r2SCAN with HSE06 band edges run on Ba2Sn3O8 in C2/m, La on Ba's site (remark: further charges may be stable) finished: number of unpaired electrons (q = +1) = 0.00, number of unpaired electrons (q = 0) = 1
HSE run on Na2TiCl4 in Pbam, (010) surface, ending in Na over Cl, from the bulk band edges finished: electron affinity χ = 1.94 eV
HSE run on NaBaPdH₃(10-10) in P6₃/mmc, outermost layer half a layer of Na, subsurface 2 H, from the bulk band edges finished: electron affinity χ = 0.88 eV
r2SCAN+rVV10 run on MgHg2Cd2Te5 in I-4m2, (1110) surface, ending in MgHg2Cd2Te5 over MgHg2Cd2Te5 finished: isotropic part of the surface stress tensor (positive for tension) = 0.3 N/m